Simulation summary

ScAsTe₄ (Cmc2₁, #36), spin polarization neglected by rev-vdW-DF2 -> ΔEf -0.50 eV/atom
La-Ag-Al compound La₂Ag₅Al₅ (Pmmm, #47) by DFT (PBEsol) -> ΔEf -0.40 eV/atom
thallium silver mercury selenide (TlAgHgSe₃) (Cm, #8) by r2SCAN+rVV10 -> ΔEf -0.21 eV/atom
Co3Pb5Ge (C2/m) by DFT (r2SCAN) -> ΔEf 0.27 eV/atom
samarium palladium zinc antimonide (Sm₈Pd₇ZnSb₁₆) (I4̄m2, #119) by DFT (r2SCAN) -> ΔEf -0.90 eV/atom
U-Co-Ga compound UCoGa₅ (P4/mmm, #123) by DFT (r2SCAN) -> ΔEf -0.04 eV/atom
barium tungsten oxide (Ba₃WO₆) (Fm3̄m, #225) by DFT (r2SCAN) -> ΔEf -2.84 eV/atom
MgIrO4 (Cmmm) by DFT (r2SCAN) -> ΔEf -1.47 eV/atom
K-Au-In compound K₃Au₅In (Imma, #74) by DFT (r2SCAN) -> ΔEf -0.38 eV/atom
Ba₄CaPdSi₈B₄O₂₈ (Fmm2, #42) by PBE0 -> ΔEf -2.88 eV/atom
strontium lanthanum tin oxide (SrLa₂SnO₆) (R3̄, #148) by hybrid DFT (HSE06) -> ΔEf -2.83 eV/atom
lanthanum nickel oxide (La₉Ni₅O₁₉) (P4/mmm, #123) by DFT (r2SCAN) -> ΔEf -2.89 eV/atom
Cu-Ag compound Cu₃₁Ag₉ (P1, #1) by DFT (r2SCAN) -> ΔEf 0.09 eV/atom
Cu2CdSiTeSe3 (Cm) by r2SCAN+rVV10 -> ΔEf -0.38 eV/atom
K4Au8Ga (C2/m) by DFT (r2SCAN) -> ΔEf -0.38 eV/atom
CoBe3 (Immm) by DFT (r2SCAN) -> ΔEf -0.23 eV/atom
Heusler Cu₂ZrIn by DFT (r2SCAN) -> ΔEf -0.28 eV/atom
Mg₂TeO₅ (Cmcm, #63) by DFT (r2SCAN) -> ΔEf -2.11 eV/atom
Ca₁₂Bi₇GaGe₁₂O₄₈ (R3̄, #148) by r2SCANh -> ΔEf -2.22 eV/atom
calcium manganese tin oxide (Ca₁₆MnSn₁₅O₄₈) (P1̄, #2) by r2SCANh -> ΔEf -2.50 eV/atom
yttrium gallium germanide (Y₂Ga₃Ge) (Pmm2, #25) by r2SCAN+rVV10 -> ΔEf -0.78 eV/atom
Sm-Ni-Ga compound SmNiGa (Pnma, #62) by DFT (r2SCAN) -> ΔEf -0.62 eV/atom
Hf₆Zr₃₀C₃₆O (Pm, #6), spin polarization neglected by DFT (r2SCAN) -> ΔEf -1.01 eV/atom
ZrGeTe (P4/nmm, #129) by DFT (r2SCAN) -> ΔEf -0.89 eV/atom